First-principles data

HSE06 gives Cs2LiYBr6 (Fm-3m) a calculated smallest valence-to-conduction band separation at the same k-point of 5.28 eV. Measurements on it find a band gap of 5.7 eV.
r2SCAN gives La3Re5Si7 (Pmm2) a ρ_calc of 9.23 g/cm3, a cohesive energy of the solid of 5.95 eV per atom and a Fermi-level density of states of 0.454 per eV per atom.
PBE gives Ca2MnSbO6 (P2_1/c) a volume per atom of 12.1 Å³ per atom.
HSEsol gives ZnAl2Te4 (I-4) a magnetic moment per atom of 0.00 μ_B/atom.
PBE predicts that MgSiO3 (R-3c) has a magnetic moment per atom of 0.00 μ_B/atom.
r2SCAN predicts that Li6Dy4S9 (P3m1) has a ΔHf of -2.00 eV per atom.
HSE06 predicts that SnSeS (P3m1) has a ΔHf of -0.40 eV per atom.
DD-r²SCANH gives LiScSi2O6 (C2/c) a DD-r²SCANH Eg(min. direct) − Eg(fundamental) of 0.13 eV.
r2SCAN predicts that Lu2TeO6 (P42/mnm) has an electronic contribution to the dielectric constant from r2SCAN of 3.84.
HSE06 predicts that CaH2B2O5 (I-42m) has a calculated smallest valence-to-conduction band separation at the same k-point of 6.89 eV.
GW (G0W0 from r²SCAN) gives Mg3P2 (P-3m1) (start: r²SCAN) a calculated band gap of 2.27 eV. Experiment gives Mg3P2 (Ia-3) a band gap of 1.6 eV (approximate value).
r²SCAN+rVV10 predicts that La2ThGeSe3 (Cc) has a shear modulus of 42 GPa and a tensile modulus of 105 GPa.
HSE06 predicts that Ag2CdSiS4 (Pmn21) has a magnetic moment per atom of 0.00 μ_B/atom.
r²SCAN+U predicts that Sr3Fe2W2O12 (R3) has a ρ_calc of 6.45 g/cm3.
r²SCANh predicts that KNaO (I-4) has a volume per atom of 17.6 Å³ per atom.
r2SCAN gives Gd3AlO6 (Cmc2_1) a highest magnetic moment on any atom of 6.86 μB, a saturation magnetisation μ_0M_s of 0.60 T and an energy advantage of parallel spin alignment over the best alternative arrangement of -3 meV per magnetic atom.